DFT results

- Sb impurity in Ag at 392 °C and −1.5 GPa: VASP (PBE) (remark: positive pressure is hydrostatic tension) solute-vacancy binding energy 0.289 eV, exchange barrier 0.476 eV, solute's relaxation volume 7.69 Å³, log10 of the solute's D in cm²/s -12.32